GeOCl2 in Pnna, no. 52 was studied in HSE06, where its calculated band-gap energy equals 5.6 eV.
Cu2ZnO4 in P3m1, no. 156 was studied in HSE06, where its calculated band-gap energy equals 0.1 eV.
CuFe2Cl8 in C2/m, no. 12 was studied in HSE06, where its calculated band-gap energy equals 2.4 eV.
Tl2Re3S6 in C2/c was studied in HSE06, where its calculated band-gap energy equals 1.9 eV.